Simulation summary

Li3MnF5 [P21]
functional: GGA-PBE
net magnetic moment: 0.00 μB per atom

LiEu2In [Fm-3m]
functional: r2SCAN meta-GGA
net magnetic moment: 0.00 μB per atom

ordered K0.5Li0.5N3 [I4/mcm]
functional: r2SCAN meta-GGA
net magnetic moment: 0.00 μB per atom

Rb3Ba2BiI4 [P63/mmc]
functional: r2SCAN meta-GGA
net magnetic moment: 0.00 μB per atom